compound; symmetry; case; method; remark; trapping energy E_trap [eV]
Na2Ga2GeO6; C2/m; self-trapped electron; r²SCAN; no self-trapped carrier was found; 0.00